Relaxed structures from a DFT study of the aqueous cleavage of the Si-N bond of Si(OH)3-NHSiH3 (a cluster model of silicon nitride) by HF with acetic acid; 3 further explicit waters, its parts already together

They can include metastable forms and fragments. Learned potentials proposed many of the starting structures.

The reactants' complex (2 C, 1 F, 18 H, 1 N, 8 O and 2 Si atoms, singlet), relaxed in B3LYP-D4 in a continuum of water:
32
pbc="F F F"
O 0.006 -2.247 -1.205
Si -0.425 -0.695 -1.068
O -0.638 -0.21 0.472
O 0.448 0.329 -1.962
N -2.112 -0.599 -1.715
Si -3.485 -1.336 -0.734
F 2.775 0.103 -1.013
C 2.862 0.978 3.62
C 2.414 0.489 2.273
O 3.164 0.899 1.28
O 1.422 -0.233 2.124
O 2.64 -2.508 -1.225
O -1.881 2.29 0.809
O -2.8 2.056 -1.755
H 0.987 -2.456 -1.257
H 0.155 -0.225 1.077
H 1.419 0.357 -1.683
H -2.354 0.434 -1.842
H -4.611 -1.467 -1.677
H -3.757 -0.377 0.348
H -3.005 -2.639 -0.24
H -2.128 -0.992 -2.668
H 2.231 0.561 4.414
H 2.805 2.078 3.638
H 3.915 0.702 3.785
H 2.908 0.531 0.345
H 2.833 -1.535 -1.167
H 3.021 -2.798 -2.068
H -2.597 2.225 1.459
H -1.453 1.406 0.812
H -2.496 2.271 -0.836
H -2.262 2.609 -2.342
